First-principles data

* ZnAlPS (R3m): r²SCAN density of states effective mass for electrons 0.88 m_0, effective density of states at the conduction band edge at 300 K 2.1e+19 cm⁻³, energy separation between the two lowest conduction bands 0.75 eV, valence-band hole effective mass 0.60 m_0, effective hole mass for density of states calculations 1.5 m_0, 300 K effective density of valence-band states N_V 4.4e+19 cm⁻³
* FrLiZnS2 (I-4m2): r²SCAN density of states effective mass for electrons 0.24 m_0, effective density of states at the conduction band edge at 300 K 3e+18 cm⁻³, energy separation between the two lowest conduction bands 1.19 eV, valence-band hole effective mass 2.0 m_0, effective hole mass for density of states calculations 4.2 m_0, 300 K effective density of valence-band states N_V 2.1e+20 cm⁻³
* SrCaPdO3 (Imm2): r²SCAN density of states effective mass for electrons 1.5 m_0, effective density of states at the conduction band edge at 300 K 4.6e+19 cm⁻³, energy separation between the two lowest conduction bands 2.87 eV, valence-band hole effective mass 1.7 m_0, effective hole mass for density of states calculations 5.3 m_0, 300 K effective density of valence-band states N_V 3.1e+20 cm⁻³
* CuSeO4 (Pnma): r²SCAN density of states effective mass for electrons 18 m_0, effective density of states at the conduction band edge at 300 K 1.9e+21 cm⁻³, ΔE to next CB (same spin) 0.00 eV, valence-band hole effective mass 6.6 m_0, effective hole mass for density of states calculations 8.7 m_0, 300 K effective density of valence-band states N_V 6.4e+20 cm⁻³
* CaBi6O4(PO4)4 (P-1): r²SCAN density of states effective mass for electrons 3.9 m_0, effective density of states at the conduction band edge at 300 K 2e+20 cm⁻³, energy separation between the two lowest conduction bands 0.30 eV, valence-band hole effective mass 4.6 m_0, effective hole mass for density of states calculations 8.2 m_0, 300 K effective density of valence-band states N_V 5.9e+20 cm⁻³
* BiMg2MnO6 (Cmcm): r2SCAN+U density of states effective mass for electrons 15 m_0, effective density of states at the conduction band edge at 300 K 1.5e+21 cm⁻³, ΔE to next CB (same spin) 0.00 eV, valence-band hole effective mass 4.2 m_0, effective hole mass for density of states calculations 6.5 m_0, 300 K effective density of valence-band states N_V 4.2e+20 cm⁻³
* RbAg3Cd(CN)6 (P312): r²SCAN density of states effective mass for electrons 0.82 m_0, effective density of states at the conduction band edge at 300 K 1.8e+19 cm⁻³, energy separation between the two lowest conduction bands 1.13 eV, valence-band hole effective mass 2.0 m_0, effective hole mass for density of states calculations 3.0 m_0, 300 K effective density of valence-band states N_V 1.3e+20 cm⁻³
* C14H10FNO2 (P-1): r2SCAN+rVV10 density of states effective mass for electrons 3.5 m_0, effective density of states at the conduction band edge at 300 K 1.7e+20 cm⁻³, energy separation between the two lowest conduction bands 0.55 eV, valence-band hole effective mass 9.0 m_0, effective hole mass for density of states calculations 6.2 m_0, 300 K effective density of valence-band states N_V 3.9e+20 cm⁻³
* KSrTiBr6 (Cc): r2SCAN+U+rVV10 density of states effective mass for electrons 8.8 m_0, effective density of states at the conduction band edge at 300 K 6.5e+20 cm⁻³, ΔE to next CB (same spin) 0.00 eV, energy separation to the opposite-spin conduction band minimum 0.67 eV, valence-band hole effective mass 12 m_0, effective hole mass for density of states calculations 5.5 m_0
* LiCuRuF6 (Pc): r²SCAN density of states effective mass for electrons 8.3 m_0, effective density of states at the conduction band edge at 300 K 6e+20 cm⁻³, ΔE to next CB (same spin) 0.00 eV, energy separation to the opposite-spin conduction band minimum 1.79 eV, valence-band hole effective mass 8.0 m_0, effective hole mass for density of states calculations 4.4 m_0
* SrV2O4 (Pmmn): r2SCAN+U density of states effective mass for electrons 5.8 m_0, effective density of states at the conduction band edge at 300 K 3.5e+20 cm⁻³, ΔE to next CB (same spin) 0.04 eV, valence-band hole effective mass 3.7 m_0, effective hole mass for density of states calculations 5.3 m_0, 300 K effective density of valence-band states N_V 3.1e+20 cm⁻³
* Cs2MgBr4 (P21/m): r2SCAN+rVV10 density of states effective mass for electrons 0.36 m_0, effective density of states at the conduction band edge at 300 K 5.5e+18 cm⁻³, energy separation between the two lowest conduction bands 1.25 eV, valence-band hole effective mass 1.6 m_0, effective hole mass for density of states calculations 6.7 m_0, 300 K effective density of valence-band states N_V 4.3e+20 cm⁻³
* CsTi(SO4)2 (P-1): r2SCAN+U density of states effective mass for electrons 9.5 m_0, effective density of states at the conduction band edge at 300 K 7.3e+20 cm⁻³, ΔE to next CB (same spin) 0.03 eV, energy separation to the opposite-spin conduction band minimum 0.63 eV, valence-band hole effective mass 14 m_0, effective hole mass for density of states calculations 8.5 m_0
* BaSr2OsO6(O2) (P2/m): r²SCAN density of states effective mass for electrons 1.6 m_0, effective density of states at the conduction band edge at 300 K 4.9e+19 cm⁻³, energy separation between the two lowest conduction bands 0.32 eV, valence-band hole effective mass 4.9 m_0, effective hole mass for density of states calculations 5.9 m_0, 300 K effective density of valence-band states N_V 3.6e+20 cm⁻³
* Sc2PdPtSb2 (Pm): r²SCAN density of states effective mass for electrons 1.1 m_0, effective density of states at the conduction band edge at 300 K 2.8e+19 cm⁻³, energy separation between the two lowest conduction bands 0.15 eV, valence-band hole effective mass 0.36 m_0, effective hole mass for density of states calculations 1.1 m_0, 300 K effective density of valence-band states N_V 2.9e+19 cm⁻³
* CsScGeS3 (P21/m): r2SCAN+rVV10 density of states effective mass for electrons 1.2 m_0, effective density of states at the conduction band edge at 300 K 3.2e+19 cm⁻³, energy separation between the two lowest conduction bands 0.18 eV, valence-band hole effective mass 1.1 m_0, effective hole mass for density of states calculations 3.0 m_0, 300 K effective density of valence-band states N_V 1.3e+20 cm⁻³
* Cs4Ga5Al (C2): r²SCAN density of states effective mass for electrons 0.65 m_0, effective density of states at the conduction band edge at 300 K 1.3e+19 cm⁻³, energy separation between the two lowest conduction bands 0.52 eV, valence-band hole effective mass 2.4 m_0, effective hole mass for density of states calculations 4.8 m_0, 300 K effective density of valence-band states N_V 2.7e+20 cm⁻³
* C12H18O5 (P-1): r2SCAN+rVV10 density of states effective mass for electrons 8.3 m_0, effective density of states at the conduction band edge at 300 K 6e+20 cm⁻³, energy separation between the two lowest conduction bands 0.12 eV, valence-band hole effective mass 13 m_0, effective hole mass for density of states calculations 9.9 m_0, 300 K effective density of valence-band states N_V 7.8e+20 cm⁻³
* Rb3Mn2SnCl9 (P-3m1): r2SCAN+U+rVV10 density of states effective mass for electrons 1.3 m_0, effective density of states at the conduction band edge at 300 K 3.8e+19 cm⁻³, ΔE to next CB (same spin) 0.37 eV, valence-band hole effective mass 1.4 m_0, effective hole mass for density of states calculations 2.2 m_0, 300 K effective density of valence-band states N_V 8.5e+19 cm⁻³
* KCo2F6 (C2/m): r2SCAN+U density of states effective mass for electrons 12 m_0, effective density of states at the conduction band edge at 300 K 1e+21 cm⁻³, ΔE to next CB (same spin) 0.00 eV, valence-band hole effective mass 9.0 m_0, effective hole mass for density of states calculations 12 m_0, 300 K effective density of valence-band states N_V 1e+21 cm⁻³
* Rb3SmSc2Te6 (C2/m): r2SCAN+rVV10 density of states effective mass for electrons 1.7 m_0, effective density of states at the conduction band edge at 300 K 5.3e+19 cm⁻³, energy separation between the two lowest conduction bands 0.14 eV, valence-band hole effective mass 0.48 m_0, effective hole mass for density of states calculations 0.92 m_0, 300 K effective density of valence-band states N_V 2.2e+19 cm⁻³
* Ba2CuF6 (C2/m): r²SCAN density of states effective mass for electrons 17 m_0, effective density of states at the conduction band edge at 300 K 1.8e+21 cm⁻³, ΔE to next CB (same spin) 4.15 eV, valence-band hole effective mass 12 m_0, effective hole mass for density of states calculations 15 m_0, 300 K effective density of valence-band states N_V 1.4e+21 cm⁻³
* Na2BaSiO4 (I-42m): r²SCAN density of states effective mass for electrons 0.44 m_0, effective density of states at the conduction band edge at 300 K 7.4e+18 cm⁻³, energy separation between the two lowest conduction bands 0.80 eV, valence-band hole effective mass 4.7 m_0, effective hole mass for density of states calculations 5.2 m_0, 300 K effective density of valence-band states N_V 2.9e+20 cm⁻³
* CaFeZn2H8 (P-3): r²SCAN density of states effective mass for electrons 2.3 m_0, effective density of states at the conduction band edge at 300 K 8.6e+19 cm⁻³, energy separation between the two lowest conduction bands 0.60 eV, valence-band hole effective mass 7.3 m_0, effective hole mass for density of states calculations 24 m_0, 300 K effective density of valence-band states N_V 2.9e+21 cm⁻³